[r2SCAN] Na2CoFe2O5 [Cc]: maximum local moment m_max = 3.53 μ_B, magnetization = 0.00 T, ferromagnetic stabilization energy relative to the lowest competing magnetic order = -267 meV per magnetic atom